Simulation summary

Within r2SCAN meta-GGA, hexagonal HfN4Zr3 (space group P-6m2, hexagonal) is found to have a lattice constant a of 3.173 Å and a lattice constant c of 10.95 Å.
The (111) surface of NiSi2 (space group Fm-3m) (6.2 Å film) was studied in DFT-LDA, where its work function equals 4.73 eV. Experiment gives NiSi2 (Fm-3m) a work function of 5.03 eV.
Within GGA-PBEsol, cadmium substituting for copper in tetragonal Al4CuPt (space group P4/mmm, tetragonal) (substituted fraction x = 1/4) is found to have a substitution energy of 1.06 eV.
Within revPBE, monoclinic C2NbV (space group C2/m, monoclinic) is found to have a computed band gap of 0.00 eV.
wurtzite cadmium oxide was studied in GGA-PBEsol, where its lattice constant a equals 3.624 Å, its lattice constant c equals 5.655 Å, its density equals 6.628 g/cm³, its mean distance to the nearest neighbour equals 2.183 Å and its shortest distance between two atoms equals 2.183 Å. In experiments on CdO (Fm-3m), the density is 8.15 g/cm³ (293 K, crystalline).
NiCdSn2 (space group P-3m1) was studied in GGA-PBEsol, where its formation energy equals -0.15 eV per atom.
Within r2SCAN meta-GGA, monoclinic ClHf2PS2 (space group Pm, monoclinic) is found to have a computed smallest direct gap of 0.546 eV.
tetragonal GeO4Si (space group I-4m2, tetragonal) was studied in rigid-ion Morse (force field), where its energy of mixing from SiO2 and GeO2 in the Fd-3m structure equals 6.341 meV/atom.
Within rev-vdW-DF2, a sheet of GeBiSbTe4 (space group P21/m) (2 layers) is found to have a cleavage energy of 0.31 J/m².
Within GGA-PBE, the (001) surface of HfTa2C3 (space group Immm) (4.8 Å film) is found to have a surface energy of 3.81 J/m².
Within DFT-LDA, trigonal In3Ni2 (space group P-3m1, trigonal) is found to have a density of states within about 0.4 eV of the Fermi level of 0.341 states/eV per atom.
Within GGA-PBEsol, hexagonal N5Nb3Ti2 (space group P-6m2, hexagonal) is found to have a density of states within about 0.4 eV of the Fermi level of 0.435 states/eV per atom.
A sheet of rhombohedral BiSb7Te12 (space group R3m, rhombohedral) (1 ML) was studied in PBE+D3(BJ), where its mean distance to the nearest neighbour equals 3.013 Å, its height between the outermost atoms equals 7.433 Å and its lattice constant a equals 8.478 Å.
The (10-10) surface of Hf3As2S3 (space group P-62m) (6.2 Å film) was studied in GGA-PBE, where its mean distance to the nearest neighbour equals 2.450 Å, its distance between the film's outermost nuclei equals 4.491 Å and its shortest distance between two atoms equals 2.261 Å.
trigonal AlGa5N4P2 (space group P3m1, trigonal) was studied in PET-MAD-S 1.6 (machine-learned potential), where its bulk modulus equals 138 GPa.
Within GGA-PBEsol, the (11-20) rhombohedral CoO2Pt surface (space group R-3m, rhombohedral) (5.6 Å slab) is found to have a work function of 4.92 eV.
Within optB88-vdW, a neutral Nb vacancy (site 4 of 4) in Ta2Nb4C3 (space group Cm) (27-atom cell) is found to have a density of states within about 0.4 eV of the Fermi level of 0.480 states/eV per atom.
Antimony substituting for phosphorus (next to 4 Ga) in tetragonal AlGa3P4 (space group P-4m2, tetragonal) (substituted fraction x = 1/16) was studied in PET-OMat-S (machine-learned potential), where its substitution energy equals 1.06 eV.
pyrite-type CdSe2 (space group Pa-3) was studied in PBE0@PBE, where its computed smallest direct gap equals 2.297 eV.
Within r2SCAN meta-GGA, the (11-20) surface of SnGe2Se2Te (space group P3m1) (4.2 Å film) is found to have an electron affinity of 3.90 eV.
Within GGA-PBEsol, the (100) orthorhombic As2In3P surface (space group Imm2, orthorhombic) (6.4 Å slab) is found to have a mean distance to the nearest neighbour of 2.571 Å, a distance between the film's outermost nuclei of 4.810 Å and a shortest distance between two atoms of 2.517 Å.
Within PET-MAD-S 1.6 (machine-learned potential), trigonal AsGa6P2Sb3 (space group P31m, trigonal) is found to have a volume of 24.9 Å³ per atom.
Within GGA-PBE, the (100) monoclinic Al5Ga surface (space group C2/m, monoclinic) (6.0 Å slab) is found to have a density of states within about 0.2 eV of the Fermi level of 0.414 states/eV per atom.
The (11-20) surface of AgAl (space group P-6m2) (5.9 Å film) was studied in DFT-LDA, where its work function equals 4.33 eV.
A neutral Sr vacancy in SrAlSi (space group P-6m2) (24-atom cell) was studied in r2SCAN meta-GGA, where its mean outward shift of the defect site's first shell of neighbours equals 0.016 Å and its largest shift of a host atom equals 0.058 Å.
Germanium substituting for arsenic (site 1 of 4) in monoclinic As4In5P (space group Cm, monoclinic) (substituted fraction x = 1/12) was studied in GGA-PBEsol, where its lattice constant a equals 7.419 Å, its lattice constant b equals 4.286 Å, its lattice constant c equals 17.62 Å, its mean distance from the doped site to its 4 nearest neighbours equals 2.597 Å and its change in volume per atom equals 0.016 %.
Within DFT-LDA, rhombohedral Al2S3 (aluminum sulfide) (space group R-3c, rhombohedral) is found to have a volume of 16.9 Å³ per atom.
Within GGA-PBE, the (11-20) hcp nickel surface (space group P6_3/mmc, hexagonal) (7.5 Å slab) is found to have a work function of 4.43 eV. Experiment gives Ni (Fm-3m) a work function of 4.9 eV (photoelectric).
A sheet of rhombohedral FeCl2 (ferrous chloride) (space group R-3m, rhombohedral) (2-layer-thick film) was studied in rev-vdW-DF2, where its mean distance to the nearest neighbour equals 2.449 Å, its height between the outermost atoms equals 8.725 Å and its mean spacing of the layers equals 5.901 Å.
The (001) surface plane of monoclinic ZnSiO3 (zinc metasilicate) (space group C2/m, monoclinic) (22.1 Å slab) was studied in GGA-PBEsol, where its mean distance to the nearest neighbour equals 1.767 Å, its distance between the film's outermost nuclei equals 20.77 Å and its shortest distance between two atoms equals 1.654 Å.
A sheet of MnBi2Se2Te2 (space group R-3m) (1 layer) was studied in SevenNet-l3i5+D3(BJ) (machine-learned potential), where its cleavage energy equals 0.41 J/m².
A sheet of tetragonal CuO2Sn (space group P4mm, tetragonal) (1 ML) was studied in PBE+D3(BJ) (remark: doubtful), where its cleavage energy equals 0.36 J/m².